crystal, system, functional, remark, result
AlCpI adsorbed on Al/Rh-terminated RhAl(110), -, rev-vdW-DF2, "this method missed its lab check; some starts fell apart, so it may be short-lived", "formation energy (against Al(s), CH4(g), HI(g) and H2(g)) 2.20 eV"
O vacancy near the interface of SiO2 on Si3N4, "site in the amorphous SiO2 film, 5.2 Å off interface 2, CN = 2 (Si), electron chemical potential at the a-Si3N4 VBM, with respect to O2 molecules", HISS, one site in one model; not checked against measurements, formation energy (charge +1) 5.50 eV; formation energy (charge 0) 5.74 eV
an interstitial O2 molecule in amorphous In-Ga-Zn oxide (In:Ga:Zn = 2:1:2), "at a site beside a void where it rests at charge 0 as a triplet O2 molecule, with O bonded to Zn at 2.35 Å, and O bonded to In at 2.56 Å, Fermi level at the conduction band minimum, against O2 gas", HSE06 (relaxed in HSE06), "a learned potential made the glass; not checked against measurements, and a related check on crystals missed; without dispersion; one site in one model", formation energy (charge 0) 1.38 eV; formation energy (charge -1) 0.78 eV; formation energy (charge -2) 0.34 eV
interstitial O in amorphous InGaZnO4 of low density (5.53 g/cm³), "at a site where it rests at charge 0 as a peroxide ion, with O bonded to Zn at 2.00 Å, Ga at 2.05 Å, In at 2.38 Å, and O bonded to Zn at 1.97 Å, Zn at 2.11 Å, Fermi level at the conduction band minimum, against ½O2", HSE06 (relaxed in HSE06), "a learned potential made the glass; not checked against measurements, and a related check on crystals missed; one site in one model", formation energy (charge 0) 1.00 eV
Ti(N(CH3)2)2Cl adsorbed on Al-terminated γ-TiAl(110), -, r²SCAN+rVV10//rev-vdW-DF2, the same calculation in rev-vdW-DF2 missed its lab check; the slab's lower magnetic state isn't used, "formation energy (against Ti(s), CH4(g), NH3(g), HCl(g) and H2(g)) -0.55 eV"
"Al(CH3)2 adsorbed on (110)-oriented, Al/Ni-terminated NiAl after prior adsorption of 7.5 Cl atoms per nm²", 0.94 nm² of surface per periodic cell, rev-vdW-DF2, "this method missed its lab check on clean surfaces; the layer rearranges into a higher form than its reference, and a lower one may exist", "formation energy (against Al(s), CH4(g) and H2(g)) 0.25 eV; change in adsorption energy from the clean surface (positive if weaker) 0.04 eV"
Ta(NH2)(HI)I2/ε-TaN(10-11) (N-terminated surface), -, optB88-vdW//rev-vdW-DF2, "the same calculation in rev-vdW-DF2 missed its lab check; some starts fell apart, so it may be short-lived", "formation energy (against Ta(s), HI(g), NH3(g) and H2(g)) -6.18 eV"
self-trapped holes (a peroxide at charge +2) in amorphous In-Ga-Zn oxide (In:Ga:Zn = 1:2:1), "on atoms within a few Å of an O site at the top of the valence band, originally bonded to Zn at 1.89 Å, Zn at 1.92 Å, Zn at 1.94 Å, Fermi level at the conduction band minimum, against the perfect film", HISS, "a learned potential made the glass; not checked against measurements, and a related check on crystals missed; one site in one model; includes a lasting rearrangement of the glass", formation energy (charge +2) 5.09 eV
IrO(CH2CHCH2) adsorbed on Ir(211), -, RPBE//rev-vdW-DF2, the same calculation in rev-vdW-DF2 missed its lab check, "formation energy (against Ir(s), CH4(g), H2O(g) and H2(g)) 3.43 eV"
cyclo-C(CH3)(O)CHCHCHCH_ads at the Rh(211) surface, -, r²SCAN+rVV10//rev-vdW-DF2, the same calculation in rev-vdW-DF2 missed its lab check; the slab's lower magnetic state isn't used, "formation energy (against CH4(g), H2O(g) and H2(g)) 5.41 eV"
cyclic C(CHCH)CCCHCH adsorbed on Si-terminated NiSi2(111), -, r²SCAN+rVV10//rev-vdW-DF2, the same calculation in rev-vdW-DF2 missed its lab check, formation energy (against CH4(g) and H2(g)) 9.69 eV
SiClI2 adsorbed on Si/Ti-terminated C54-TiSi2(131) (axes a < b < c), -, r²SCAN+rVV10//rev-vdW-DF2, "the same calculation in rev-vdW-DF2 missed its lab check; some starts fell apart, so it may be short-lived", "formation energy (against HCl(g), SiH4(g), HI(g) and H2(g)) -4.82 eV"